## Si(100)-(2×1), with one NH2 and one H on each dimer, and every NH2 on the same side of the row, etch step (*Si)2(*SiH)Si(NH2) + HCl(g) → (*Si)2SiCl(NH2) + *SiH2 (HCl breaking the Si-Si dimer bond), 1.18 nm² cell
rev-vdW-DF2//r2SCAN+rVV10 results
remark: r2SCAN+rVV10 missed its lab check on barriers; a higher saddle may lie on the way; a proton is already shared or passed in the adsorbed state
Ea (from the adsorbed state): 1.43 eV

## hydroxylated α-cristobalite SiO2(101) with 4.9 single silanols per nm², reaction O-SbCl2* + H2S → O-SbCl(SH)* + HCl (co-reactant's ligand exchange; following O-H* + SbCl3 → O-SbCl2* + HCl; the grafted Sb is bonded to one O of the surface), surface supercell of 1.63 nm²
rev-vdW-DF2//r2SCAN+rVV10 results
remark: r2SCAN+rVV10 missed its lab check on barriers; a higher saddle may lie on the way
Ea from the adsorbed state: 0.61 eV
relative energy of the transition state (zero = separated reactants): 0.17 eV
reverse activation barrier measured from the adsorbed final state: 0.18 eV
overall kinetic barrier for reaction and desorption (largest cumulative climb between any state and a later one): 0.74 eV

## (2×1)-reconstructed Ge(100) surface with each dimer atom capped by a single H, etch step (*Ge)2(*GeH)GeF + HCl(g) → (*Ge)2GeClF + *GeH2 (HCl breaking the Ge-Ge dimer bond), in-plane cell area of 1.28 nm²
HSE06-D3(BJ)//r2SCAN+rVV10 with a ωB97M-V cluster correction results
remark: r2SCAN+rVV10 missed its lab check on barriers
Ea (from the adsorbed state): 1.76 eV